Calculated properties

Q: What does hybrid DFT (HSE06) give for ordered Mg0.25Zn0.75Se [#215] (remark: doubtful: it includes the strain energy of another functional's geometry)?
A: The formation energy referenced to the F-43m phases of ZnSe and MgSe is 8.894 meV/atom.